Computed values

hydroxylated α-Al2O3(0001), with 15.3 bridging OH per nm², band of the bend of OH bonded to two Al (the 3rd highest in wavenumber of 3 such; one mode per cell) at the reacting site before the step O-H* + SiPh(OMe)3 → O-SiPh(OMe)2* + MeOH, 1.4 nm² cell
functional: rev-vdW-DF2
remark: not checked against measurements; less sure, as it couples to atoms that were held
surface-normal component of the infrared intensity per cell: 5.9 km/mol

a-InZnO (In:Zn = 2:1), In atom (neighbours O at 2.04, 2.05, 2.15, 2.31 and 2.34 Å; nearest metal In at 3.32 Å; 2.58 Å from the defect) at interstitial H (charge +1; as a hydroxyl; nearest metals In at 2.6 Å, In at 2.7 Å, In at 2.8 Å, In at 2.9 Å and In at 3.0 Å)
functional: DFT (r2SCAN)
remark: such values missed their lab check, which had only other elements; a learned potential made the glass; the sign means little, as η is near 1
C_Q (e²qQ/h) of ¹¹⁵In: -398 MHz
electric field gradient asymmetry parameter: 0.98

bare GaAs(110), O atom (in CH3O; bonded to C, and to Ga of the surface) of the adsorbed product of the step MeOH → OMe* + H* (MeOH dissociates at a bond to H), coverage 0.74 per nm²
functional: r²SCAN ΔSCF on r²SCAN+rVV10 geometries
remark: its lab check passed, but had no case like this; the product may have lower forms
O 1s binding energy (referenced to the vacuum level of the adsorbate-free surface, calibrated to one measured line): 535.12 eV

4H-carborundum (space group P63mc, no. 186), complex formed by a C monovacancy and a vanadium dopant on a Si site, on the hexagonal site of C and the hexagonal site of Si, net spin 1 μB at charge 0 and 0 μB at charge -1
functional: DD-r²SCAN
remark: the spin is unsure; a lower electronic state was found; the carrier changes its orbital on the way; from an extrapolated curve; such barriers missed their lab check, and real ones can be far lower
classical barrier for hole capture at charge state -1 (configuration-coordinate diagram): 0.86 eV